Simulation summary

With AM05, we obtain for Zr2NiP (space group P21/m) a D(E) averaged from about 0.2 eV below to about 0.2 eV above EF of 0.734 states/eV per atom. Calculations on elemental tantalum (Ta) (space group Fm3̄m, No. 225) with vdW-DF-cx yield a D(E) averaged from about 0.2 eV below to about 0.2 eV above EF of 1.193 states/eV per atom and a ⟨vF⟩ of 5.769 10⁵ m/s. With GGA-PBE, we obtain for Si₂GeSn (space group P3m1, No. 156) (-2.25% uniaxial strain along [1-100]) a D(E) averaged from about 0.2 eV below to about 0.2 eV above EF of 0.124 states/eV per atom. Calculations on B1 yttrium monoarsenide with RPBE yield a D(E) averaged from about 0.2 eV below to about 0.2 eV above EF of 0.105 states/eV per atom. With GGA-PBE, we obtain for orthorhombic platinum monosilicide (+1.2% biaxial strain in the (001) plane) a D(E) averaged from about 0.2 eV below to about 0.2 eV above EF of 0.241 states/eV per atom, an E(ε) − E(0) of 3.318 meV/atom and a ⟨σ∥⟩ (tension positive) of 2.962 GPa. With LDA, we obtain for InGa₂As₂Bi (space group P3m1, No. 156) (on the lattice of InGa2Sb2Bi) a D(E) averaged from about 0.2 eV below to about 0.2 eV above EF of 0.098 states/eV per atom. Calculations on V4P2O (space group P-6m2) (at 10 GPa) with GGA-PBE yield a D(E) averaged from about 0.2 eV below to about 0.2 eV above EF of 1.088 states/eV per atom. Calculations on Pt2PdNiGe4 (space group Pm) (at 3 GPa) with GGA-PBE yield a D(E) averaged from about 0.2 eV below to about 0.2 eV above EF of 0.299 states/eV per atom. Calculations on face-centered cubic columbium with PW91 yield a D(E) averaged from about 0.2 eV below to about 0.2 eV above EF of 1.498 states/eV per atom and a ⟨vF⟩ of 5.166 10⁵ m/s. Calculations on La₂RuAlO₆ (space group I4/m, No. 87) with GGA-PBE yield a D(E) averaged from about 0.2 eV below to about 0.2 eV above EF of 0.429 states/eV per atom, a spin polarisation of the electronic states near the Fermi level of -89.27 % and a maximum site-projected spin moment of 0.682 μB. With GGA-PBEsol, we obtain for Ti2VMn2Zn3 (space group Amm2) (remark: doubtful) a D(E) averaged from about 0.2 eV below to about 0.2 eV above EF of 0.763 states/eV per atom, a spin polarisation of the electronic states near the Fermi level of 16.22 % and a maximum site-projected spin moment of 2.187 μB. Calculations on nickel monosilicide (NiSi) (space group Pmmn, No. 59) with WC yield a D(E) averaged from about 0.2 eV below to about 0.2 eV above EF of 0.279 states/eV per atom and a ⟨vF⟩ of 5.793 10⁵ m/s.